First-principles data

We ran r2SCAN+rVV10 on Ba3Au2F4 (#65) and found that its net spin moment is 0.00 μB per atom.